DFT results

MoTaCsO6 [Imma, #74] was studied in r2SCAN, where its electrons per atom (filled shells, O 2p) equals 4.9 and its band centre from the valence band top (filled shells, O 2p) equals -2.14 eV.
AuKI2Br2 [P21/c, #14] was studied in r2SCAN+rVV10, where its electrons per atom (filled shells, K 3p) equals 6.0, its band centre from the valence band top (filled shells, K 3p) equals -12.78 eV, its electrons per atom (filled shells, Au 5d) equals 9.3, its band centre from the valence band top (filled shells, Au 5d) equals -4.03 eV, its electrons per atom (filled shells, I 5p) equals 5.3 and its band centre from the valence band top (filled shells, I 5p) equals -1.47 eV.
Within r2SCAN, InNi2Te [Pbcm, #57] is found to have an electrons per atom (filled shells, Ni 3d) of 8.9, a band centre from the Fermi level (filled shells, Ni 3d) of -1.89 eV, an electrons per atom (filled shells, In 5s) of 1.3, a band centre from the Fermi level (filled shells, In 5s) of -5.62 eV, an electrons per atom (filled shells, In 5p) of 2.1 and a band centre from the Fermi level (filled shells, In 5p) of -3.33 eV.
Within r2SCAN, Ba2ZrW2N6 [R-3m] is found to have an electrons per atom (filled shells, N 2p) of 4.2 and a band centre from the valence band top (filled shells, N 2p) of -2.41 eV.
Within r2SCAN, PdYb2Ge6 [Cmce, #64] is found to have an electrons per atom (filled shells, Yb 5d) of 1.9, a band centre from the Fermi level (filled shells, Yb 5d) of -3.90 eV, an electrons per atom (filled shells, Yb 4f) of 13.7, a band centre from the Fermi level (filled shells, Yb 4f) of -0.28 eV, an electrons per atom (filled shells, Pd 4d) of 9.2 and a band centre from the Fermi level (filled shells, Pd 4d) of -3.89 eV.
Within r2SCAN+rVV10, PaMg2Tl3Se6 [C2/m, #12] is found to have an electrons per atom (filled shells, Se 4p) of 4.7 and a band centre from the valence band top (filled shells, Se 4p) of -2.12 eV.
Within r2SCAN, RhSbO4 [Cmmm, #65] is found to have an electrons per atom (filled shells, Rh 4d) of 7.2, a band centre from the Fermi level (filled shells, Rh 4d) of -2.75 eV, an electrons per atom (filled shells, Sb 5s) of 0.7, a band centre from the Fermi level (filled shells, Sb 5s) of -10.21 eV, an electrons per atom (filled shells, Sb 5p) of 1.1 and a band centre from the Fermi level (filled shells, Sb 5p) of -6.98 eV.
Within r2SCAN+rVV10, Au2KRbTe2 [P-3m1, #164] is found to have an electrons per atom (filled shells, Rb 4p) of 6.0, a band centre from the Fermi level (filled shells, Rb 4p) of -11.92 eV, an electrons per atom (filled shells, K 3p) of 6.0, a band centre from the Fermi level (filled shells, K 3p) of -14.64 eV, an electrons per atom (filled shells, Au 5d) of 9.8 and a band centre from the Fermi level (filled shells, Au 5d) of -4.39 eV.
Within r2SCAN, Ga6Y2Ba [P6/mmm, #191] is found to have an electrons per atom (filled shells, Ba 5p) of 5.9, a band centre from the Fermi level (filled shells, Ba 5p) of -13.08 eV, an electrons per atom (filled shells, Y 4d) of 1.8, a band centre from the Fermi level (filled shells, Y 4d) of -1.81 eV, an electrons per atom (filled shells, Ga 4s) of 1.0 and a band centre from the Fermi level (filled shells, Ga 4s) of -6.79 eV.
Within r2SCAN+rVV10, Mg5O(OH)8 [P-3m1] is found to have an electrons per atom (filled shells, O 2p) of 5.3, a band centre from the valence band top (filled shells, O 2p) of -2.61 eV, an electrons per atom (filled shells, H 1s) of 0.3 and a band centre from the valence band top (filled shells, H 1s) of -5.80 eV.
Within r2SCAN+rVV10, SrSc4Te6 [Cmcm] is found to have an electrons per atom (filled shells, Sc 3d) of 1.8, a band centre from the Fermi level (filled shells, Sc 3d) of -3.02 eV, an electrons per atom (filled shells, Te 5s) of 1.8, a band centre from the Fermi level (filled shells, Te 5s) of -12.09 eV, an electrons per atom (filled shells, Te 5p) of 4.8 and a band centre from the Fermi level (filled shells, Te 5p) of -3.70 eV.
Within r2SCAN+U, NpCrSr2O6 [P-1, #2] is found to have an electrons per atom (filled shells, O 2p) of 4.9 and a band centre from the valence band top (filled shells, O 2p) of -3.29 eV.
AgCuPu2O8 [P-1] was studied in r2SCAN+U, where its electrons per atom (filled shells, Ag 4d) equals 9.3, its band centre from the valence band top (filled shells, Ag 4d) equals -3.71 eV, its electrons per atom (filled shells, Cu 3d) equals 9.2, its band centre from the valence band top (filled shells, Cu 3d) equals -2.61 eV, its electrons per atom (filled shells, Pu 6d) equals 1.5 and its band centre from the valence band top (filled shells, Pu 6d) equals -4.39 eV.
Ba2SrCu3O6 [P4/mmm] was studied in r2SCAN+U, where its electrons per atom (filled shells, Ba 5p) equals 5.9, its band centre from the Fermi level (filled shells, Ba 5p) equals -10.97 eV, its electrons per atom (filled shells, Cu 3d) equals 9.3, its band centre from the Fermi level (filled shells, Cu 3d) equals -3.40 eV, its electrons per atom (filled shells, O 2p) equals 5.2 and its band centre from the Fermi level (filled shells, O 2p) equals -2.15 eV.
Ga2PdIrCa [P4/nmm, #129] was studied in r2SCAN, where its electrons per atom (filled shells, Ir 5d) equals 8.3, its band centre from the Fermi level (filled shells, Ir 5d) equals -2.61 eV, its electrons per atom (filled shells, Pd 4d) equals 9.3, its band centre from the Fermi level (filled shells, Pd 4d) equals -3.52 eV, its electrons per atom (filled shells, Ga 4s) equals 1.3 and its band centre from the Fermi level (filled shells, Ga 4s) equals -6.90 eV.
C10H8Cl2MnN2 [Pban] was studied in r2SCAN+rVV10, where its electrons per atom (filled shells, C 2p) equals 2.6, its band centre from the valence band top (filled shells, C 2p) equals -5.84 eV, its electrons per atom (filled shells, Cl 3p) equals 5.7 and its band centre from the valence band top (filled shells, Cl 3p) equals -3.03 eV.